Calculations on the Mn–Co pair (neutral atoms, isolated) (lowest state identified, spin-unrestricted SCF) with scalar-relativistic r2SCAN yield a net number of unpaired spins (2 Å apart) of 6.

Calculations on the Ge–Rb pair (neutral atoms, isolated) (lowest state identified, spin-unrestricted SCF) with scalar-relativistic ωB97M-V (remark: unlike r2SCAN's) yield a net number of unpaired spins (0.5 Å apart) of 1 and a net number of unpaired spins (2.2 Å apart) of 1.

With scalar-relativistic r2SCAN, we obtain for the Cl–Mo pair (neutral atoms, isolated) (lowest state identified, spin-unrestricted SCF) a net number of unpaired spins (1.2 Å apart) of 1, a net number of unpaired spins (1.3 Å apart) of 1, a net number of unpaired spins (1.4 Å apart) of 5, a net number of unpaired spins (1.5 Å apart) of 5, a net number of unpaired spins (1.6 Å apart) of 5 and a net number of unpaired spins (1.8 Å apart) of 5.

Calculations on the Mn–Ba pair (neutral atoms, isolated) (lowest state identified, spin-unrestricted SCF) with scalar-relativistic r2SCAN yield a net number of unpaired spins (0.3 Å apart) of 1, a net number of unpaired spins (0.35 Å apart) of 3, a net number of unpaired spins (0.45 Å apart) of 1, a net number of unpaired spins (0.5 Å apart) of 1, a net number of unpaired spins (0.6 Å apart) of 1 and a net number of unpaired spins (0.7 Å apart) of 1.

With scalar-relativistic CCSD(T), we obtain for an isolated pair of neutral Br and Sn atoms (lowest electronic state found, spin-unrestricted) (remark: unlike r2SCAN's) a net number of unpaired spins (0.7 Å apart) of 1.

With scalar-relativistic LDA, we obtain for the Li–Lu pair (neutral atoms, isolated) (lowest state identified, spin-unrestricted SCF) (remark: unlike r2SCAN's) a net number of unpaired spins (0.125 Å apart) of 4 and a net number of unpaired spins (0.35 Å apart) of 2.

Calculations on an isolated pair of neutral Y and Ir atoms (lowest electronic state found, spin-unrestricted) with scalar-relativistic CCSD(T) (remark: unlike r2SCAN's) yield a net number of unpaired spins (0.35 Å apart) of 0.00.

With scalar-relativistic ωB97M-V, we obtain for the H–B pair (neutral atoms, isolated) (lowest state identified, spin-unrestricted SCF) (remark: unlike r2SCAN's) a net number of unpaired spins (0.2 Å apart) of 0.00.

With scalar-relativistic r2SCAN, we obtain for an isolated neutral Ni atom (lowest-energy spin-unrestricted solution found) a net number of unpaired spins of 2.

With scalar-relativistic r2SCAN, we obtain for the Be–W pair (neutral atoms, isolated) (lowest state identified, spin-unrestricted SCF) a net number of unpaired spins (0.7 Å apart) of 2, a net number of unpaired spins (0.8 Å apart) of 2, a net number of unpaired spins (0.9 Å apart) of 2, a net number of unpaired spins (1 Å apart) of 2, a net number of unpaired spins (1.1 Å apart) of 2 and a net number of unpaired spins (1.2 Å apart) of 2.

Calculations on the Ni–Ga pair (neutral atoms, isolated) (lowest state identified, spin-unrestricted SCF) with scalar-relativistic r2SCAN yield a net number of unpaired spins (0.6 Å apart) of 1, a net number of unpaired spins (0.7 Å apart) of 3, a net number of unpaired spins (0.8 Å apart) of 3, a net number of unpaired spins (0.9 Å apart) of 3, a net number of unpaired spins (1 Å apart) of 3 and a net number of unpaired spins (1.2 Å apart) of 1.

With scalar-relativistic ωB97M-V, we obtain for the S–Fe pair (neutral atoms, isolated) (lowest state identified, spin-unrestricted SCF) (remark: unlike r2SCAN's) a net number of unpaired spins (1.3 Å apart) of 2 and a net number of unpaired spins (1.4 Å apart) of 2.

Calculations on the Be–Al pair (neutral atoms, isolated) (lowest state identified, spin-unrestricted SCF) with scalar-relativistic LDA (remark: unlike r2SCAN's) yield a net number of unpaired spins (0.7 Å apart) of 1, a net number of unpaired spins (0.8 Å apart) of 1, a net number of unpaired spins (0.9 Å apart) of 1 and a net number of unpaired spins (1 Å apart) of 1.

Calculations on an isolated pair of neutral Cl and Se atoms (lowest electronic state found, spin-unrestricted) with scalar-relativistic r2SCAN yield a net number of unpaired spins (0.5 Å apart) of 5, a net number of unpaired spins (0.6 Å apart) of 3, a net number of unpaired spins (0.7 Å apart) of 3, a net number of unpaired spins (0.8 Å apart) of 3, a net number of unpaired spins (0.9 Å apart) of 1 and a net number of unpaired spins (1 Å apart) of 1.

Calculations on the I–Tl pair (neutral atoms, isolated) (lowest state identified, spin-unrestricted SCF) with scalar-relativistic Hartree-Fock (remark: unlike r2SCAN's) yield a net number of unpaired spins (0.9 Å apart) of 2.

Calculations on the H–Li pair (neutral atoms, isolated) (lowest state identified, spin-unrestricted SCF) with scalar-relativistic r2SCAN (remark: spin-contaminated, so the true ground state's may differ) yield a net number of unpaired spins (0.125 Å apart) of 0.00, a net number of unpaired spins (0.15 Å apart) of 0.00, a net number of unpaired spins (0.2 Å apart) of 0.00, a net number of unpaired spins (0.25 Å apart) of 0.00, a net number of unpaired spins (0.3 Å apart) of 0.00 and a net number of unpaired spins (0.35 Å apart) of 0.00.